Calculated properties

[HSE06] In2Al2PSbAs2 in Cmm2: density ρ = 4.627 g/cm3, average distance from each atom to its closest neighbor = 2.507 Å, lattice parameter a = 8.389 Å, lattice constant b = 8.421 Å, c lattice constant = 5.956 Å, mean separation ⟨d⟩ between arsenic and its 4 closest neighbors = 2.565 Å
[r2SCAN] VMo4Si10 in I4/mmm, antimony-for-silicon substitution (Sb_Si) (site 5 of 5), Sb doping level: 5%: density of states N(E) averaged over approximately EF ± 0.4 eV = 0.169 states/eV per atom
[PBEsol] Ni5AlIn2 in Cmmm: volume = 13 Å³/atom
[HSE06] VMo2C2 in R-3m, (11-20) surface, 10.3 Å film (remark: doubtful: it includes the strain energy of another functional's geometry): γ_surf = 3.1 J/m^2
[MACE-MPA-0 (machine-learned potential)] Fe4RuCo4Ni in Pm: Debye temperature from elastic constants = 402.7 K
[r2SCAN] Ag2SiS3 in Cmc2_1: volume = 21 Å³/atom
[r2SCAN0] Cs2AgCuBr6 in I4/mmm, Ba substituting for Cs, 25% Ba: calculated HOMO-LUMO gap = 0.000 eV
[HSE06+D3(BJ)] 1T-vanadium diselenide, lanthanum-for-vanadium substitution (La_V), substitution level 1/9 (remark: doubtful: this method may have relaxed the cell to another structure than the given one): density of states N(E) averaged over approximately EF ± 0.4 eV = 0.160 states/eV per atom, near-EF spin polarization = 51.02 %, total spin moment per cell = 12.96 μB, largest local magnetic moment (spin contribution) = 1.841 μB
[vdW-DF2] B20 cobalt monosilicide, manganese-for-silicon substitution (Mn_Si), substitution level 1/16 (remark: doubtful: it includes the strain energy of another functional's geometry): substitution energy E_sub = 0.5 eV
[LDA] Ti2Co2NiSi4 in P-3m1, (11-20)-oriented surface, 3.8 Å thick layer (remark: doubtful: it includes the strain energy of another functional's geometry): γ_surf = 2.2 J/m^2
[r2SCAN] Ag2Sn3Se8 in C2/m, In substituting for Sn (site 2 of 2), 1 in 6: substitution energy E_sub = 0.0 eV
[HSE06] BaCuBi in P63/mmc, neutral Ba vacancy, 24-atom cell, from the pure elements (remark: doubtful: it includes the strain energy of another functional's geometry): E_f = 3.9 eV